DFT results

vacancy-ordered double perovskite Cs2WCl6 (Fm-3m) by DFT-r2SCAN => bulk modulus B 13 GPa
tetragonal CaClPSr (P4/mmm) by DFT-PBEsol => bulk modulus B 44 GPa
c-boron monophosphide by LAK => bulk modulus B 168 GPa; vs experiment: bulk modulus = 174 GPa (diamond-like)
CsRbPdIBr5 (Imm2) by SevenNet-0 (machine-learned potential) => bulk modulus B 9 GPa
Sc3BiO6 (R3) by DFT-PBEsol => bulk modulus B 157 GPa
cubic GeTa (Fm$\bar{3}$m) by DFT-PBEsol => bulk modulus B 166 GPa
monoclinic C$_2$Fe$_3$Ni$_3$ (C2) by PET-OMat-S (machine-learned potential) => bulk modulus B 216 GPa
hexagonal bismuth monoselenide (P6$_3$/mmc) by PBE+D3(BJ) => bulk modulus B 61 GPa